Simulation summary

HSE06 on r2SCAN geometries predicts that an O atom (neighbours Ga at 1.86 Å (which has 4 O), Zn at 2.14 Å (5 O), In at 2.24 Å (5 O), In at 2.27 Å (5 O); 3.03 Å from the defect) at an O vacancy (charge +1; the missing O was bonded to 3 In; nearest metals In at 1.8 Å, In at 2.3 Å, In at 2.7 Å, In at 3.8 Å and In at 3.9 Å) in amorphous In-Ga-Zn oxide (In:Ga:Zn = 4:1:1) (remark: not checked against measurements; a learned potential made the glass; it may ionize in a larger cell; this form is never the stable one in HSE06) has a ¹⁷O Fermi contact term of -91.0 MHz, a ¹⁷O HFC tensor principal value of least magnitude of -79.0 MHz, an intermediate-magnitude ¹⁷O A-tensor principal component of -80.0 MHz and a largest-magnitude principal value of the ¹⁷O hyperfine tensor of -115 MHz.
r2SCAN+rVV10 predicts that Sb on As's site in As2Se3 (C2/m) (on the 4i site with 3 Se neighbours at a mean 2.47 Å) has a d_min(Sb–Se), q = 0 of 2.59 Å and a displacement of Sb from the lattice site in charge state 0 of 0.18 Å.
HSE06 predicts that germanium dangling bond with two Ge neighbors and one O neighbor, near the interface between Ge(001) and GeO2 (0.9 Å into the Ge from interface 1, total charge 0, reaction: Ge-H + H′2 → Ge-H′ + HH′) (remark: one path at one site in one model; an end point may not be fully relaxed; more than one step, with one saddle converged; not checked against measurements) has an ETS − [E(neutral passivated site) + E(H2, gas)] of 2.99 eV.
r2SCAN predicts that substitutional molybdenum on the gallium site in gallium phosphide (GaP) (charge state -1) has a Mo-P bond length (4 nearest P atoms) of 2.33 Å and a harmonic molybdenum–phosphorus stretch constant for the 4 closest phosphorus atoms of 10.3 eV/Å².
PBE0-D3(BJ)//ωB97X-D3(BJ) predicts that the gas-phase dissociative electron attachment e⁻ + PtCl(CO) → Pt(CO)⁻ + Cl (remark: not checked against measurements) has a thermochemical threshold Eth(0 K) of 2.08 eV.
LC-ωPBE-D3(BJ)/SMD//B3LYP-D4 gives the aqueous oxidation of the In-As bond of InCl2(H2O)-AsH2 (a cluster model of InAs) by H2O2 (3 further explicit waters, etchant at 1 mol/L, multistep oxidation) (remark: this method missed its lab check; the change with temperature is unreliable; B3LYP-D4 and ωB97M-V disagree, so the saddle may be misplaced; the metal has fewer neighbors than in many solids, so may react far more easily than its film; the metal may hold too few waters; ωB97M-V's barriers on metals are below measured ones) a log10 of the reaction rate per bond in 1/s from the Eyring equation at 80 °C with 1 M etchant of -8.0.
a collision-limit estimate on ωB97M(2)//PBE0-D3(BJ) gives the gas-phase reaction Ga(NH2)3 → Ga(NH2)2 + NH2 (remark: not checked against measurements) a log10 of an upper bound on the high-pressure rate constant in s⁻¹ at 200 °C of -23.0, a log10 of an upper bound on the high-pressure rate constant in s⁻¹ at 300 °C of -15.8 and a log10 of an upper bound on the high-pressure rate constant in s⁻¹ at 400 °C of -10.7.
r2SCAN+rVV10//rev-vdW-DF2 predicts that the reaction Ir(MeCp)(chd)(g) + 9/2 CH3CH2OH(g) → Ir(s) + 9/2 CH3CHO(g) + 6 C2H4(g) (chd: 1,3-cyclohexadiene) (remark: this method missed its lab check, putting depositions too far uphill) has a reaction energy (electronic) of 5.13 eV, a Gibbs reaction energy at 200 °C, all gases at 1 bar each of 0.19 eV, a Gibbs reaction energy at 300 °C, all gases at 1 bar each of -0.70 eV and a Gibbs reaction energy at 400 °C, all gases at 1 bar each of -1.57 eV.
ωB97M-V//ωB97X-D3(BJ) predicts that the gas-phase dissociative ionization e⁻ + MoCpH(CO) → MoH(CO)⁺ + Cp + 2 e⁻ (remark: not checked against measurements) has a thermochemical threshold Eth(0 K) of 10.95 eV.
r2SCAN+rVV10 gives one Sb atom on free-standing monolayer 1H-WSe2 with two neighbouring Se vacancies in the upper face (remark: not checked against measurements) a through-sheet diffusion barrier from above, starting at the landing site of 5.63 eV and a bottom-to-top penetration barrier (Eb) from the as-landed adsorbed state of 2.48 eV.
r2SCAN+rVV10 predicts that adsorbed Co cluster of size n = 5 on Ti(0001) (best structure from the search, no reaction with the substrate) (remark: this method missed its lab check; a larger cell may hold a lower, longer shape; the slab's magnetism may be an artefact; its magnetic state differs between methods) has an average adatom–adatom binding energy per atom of the cluster, isolated-adatom reference (positive = attractive) of 0.32 eV, a binding energy of one atom to the rest of the adsorbed cluster, relative to an isolated adatom (positive if bound) of 0.32 eV, a mean adsorption energy per atom relative to free atoms (positive = exothermic) of 4.47 eV and a ΔE of fission into supported clusters of size 3 and 2 of 0.28 eV.
harmonic transition-state theory on r2SCAN+rVV10//rev-vdW-DF2 predicts that the BCl(a) → B(a) + Cl(a) dissociation step on the Cu(111) facet (remark: the same calculation in rev-vdW-DF2 missed its lab check on barriers) has a log10(kf/s⁻¹) at 200 °C of -2.8, a log10(kf/s⁻¹) at 300 °C of -0.1, a log10(kf/s⁻¹) at 400 °C of 1.8 and a 300 °C reverse rate constant per site at unit coverages, log10(k/s⁻¹) of 6.8.
r2SCAN predicts that polar orthorhombic (Pca21) HfO2 with Er on 12.5% of the cation sites and compensating vacancies on 3.12% of the O sites (stress-free, one quasi-random Hf28Er4O62 cell, single domain, axis 1 the long one and 3 along the polarization as counted from fluorite) (remark: not checked against measurements) has an elastic tensor component C11 of 342 GPa, an elastic tensor component C22 of 385 GPa, an elastic tensor component C33 of 391 GPa, an elastic tensor component C23 of 132 GPa, an elastic tensor component C13 of 111 GPa and an elastic tensor component C12 of 142 GPa.
scalar-relativistic r2SCAN gives the manganese–molybdenum neutral-atom pair in isolation (best candidate found for the electronic ground state) an energy of the second-lowest electron configuration found relative to the lowest at r = 0.35 Å of 0.15 eV, an energy of the second-lowest electron configuration found relative to the lowest at r = 0.5 Å of 0.15 eV, an energy of the second-lowest electron configuration found relative to the lowest at r = 0.6 Å of 0.09 eV, an energy of the second-lowest electron configuration found relative to the lowest at r = 0.7 Å of 0.42 eV, an energy of the second-lowest electron configuration found relative to the lowest at r = 0.8 Å of 0.38 eV and an energy of the second-lowest electron configuration found relative to the lowest at r = 0.9 Å of 0.40 eV.
HSE06 at r2SCAN's lattice gives substitutional carbon on the oxygen site paired with a potassium interstitial in quartz (silica) (P3_221) (C1 geometry, q = +1) a mean C–Si distance (defect C to 2 Si neighbours) of 1.820 Å.
r2SCAN+rVV10 gives ReO3Me adsorbed on hydroxylated α-Al2O3(0001), with 15.3 bridging OH per nm² (0.73 intact molecules per nm²) a shortest Re_ads–O_surf bond distance of 2.41 Å, a shortest donor-H-to-acceptor distance in O-H···O hydrogen bonds from the surface of 1.86 Å, a largest adsorption-induced change in Re-O bond length of 0.024 Å, a largest adsorption-induced change in Re-C bond length of 0.017 Å and a largest adsorption-induced change in C-H bond length of -0.001 Å.